First-principles data

formula & symmetry & case & functional & remark & result \\
\hline
ZnBaP & C2/m, No. 12 & - & DFT (r2SCAN) & - & theoretical band gap 0.0 eV \\
Ni$_3$Si$_4$ (10$\bar{1}$1) & R$\bar{3}$m, No. 166 & 9.3 Å film & DFT (r2SCAN) & - & work function 5.0 eV \\
CaTaGe & P4/nmm & (101) surface, 10.8 Å film & AM05 & - & theoretical band gap 0.0 eV \\
Ni$_3$Te$_2$Se$_4$ (110) & C2/m, No. 12 & 3.6 Å film & DFT (r2SCAN) & doubtful: the average over energy may be far from the value at the Fermi level itself, and can even change the other way & density of states within about 0.2 eV of the Fermi level 0.536 states/eV per atom \\
MgY2Te4 & C2/m & (010) surface, 8.5 Å film & DFT (PBEsol) & - & surface energy 0.5 J/m² \\
Hf3Pd2NiGaAl2 & - & (010) film, about 12 Å thick ({10-10} on the underlying hexagonal axes), with Au for the outermost Pd & HSE12 & - & theoretical band gap 0.0 eV \\
GeO & - & F substituting for O in a sheet, 1 in 16 & DFT (PBEsol) & doubtful & work function 4.3 eV \\
CsCl-type ruthenium monosilicide & - & substitutional lead impurity at the ruthenium site ($\mathrm{Pb_{Ru}}$), 1 in 16 & hybrid DFT (HSE06) & - & density of states within about 0.4 eV of the Fermi level 0.225 states/eV per atom \\
Zn$_5$AuNi$_6$ & P2/m, No. 10 & - & DFT (r2SCAN) & - & volume 12 Å³ per atom \\
HgSn$_2$Pb$_3$Te$_6$ & Pm, No. 6 & substitutional phosphorus impurity at the tellurium site ($\mathrm{P_{Te}}$) (next to 5 Pb and 1 Sn), 1 in 12 & DFT (r2SCAN) & doubtful: the cells may differ in a second way, such as a distortion that only some of them made, so their differences needn't come from the stated change & substitution energy 1.2 eV \\
Fe$_{15}$Mn & Pm$\bar{3}$m, No. 221 & neutral vacancy on the iron sublattice ($\mathrm{V_{Fe}}$) (site 1 of 4), 32-atom cell & PBEsol+DMFT & - & largest lasting moment of a d shell in the paramagnet 3.027 μB; largest instantaneous moment of a d shell 3.349 μB \\
ZrHfCN & P4mm, No. 99 & substitutional tin impurity at the zirconium site ($\mathrm{Sn_{Zr}}$) (next to 2 C and 4 N), 1 in 12 & MS-B86bl & doubtful: it includes the strain energy of another functional's geometry & substitution energy 5.9 eV \\
VMnP$_2$O$_8$F$_2$ & P$\bar{1}$, No. 2 & neutral vacancy on the phosphorus sublattice ($\mathrm{v_{P}}$), 28-atom cell & N12 & doubtful & theoretical widest gap near the Fermi level 0.235 eV \\
Y2Sc3In2N7 & I4mm & - & MS2 & doubtful: it includes the strain energy of another functional's geometry & formation energy -1.3 eV per atom \\
Cs2TaBr6 & #225 & (110)-oriented surface, film thickness 3.8 Å & hybrid DFT (HSE06) & doubtful: the cells may be in different spin or electronic states, so their differences needn't come from the stated change & density of states within about 0.2 eV of the Fermi level 0.610 states/eV per atom \\
Rh$_2$YCa & P4/mmm, No. 123 & neutral vacancy on the rhodium sublattice ($\mathrm{V_{Rh}}$), 32-atom cell & DFT (r2SCAN) & - & density of states within about 0.4 eV of the Fermi level 0.404 states/eV per atom \\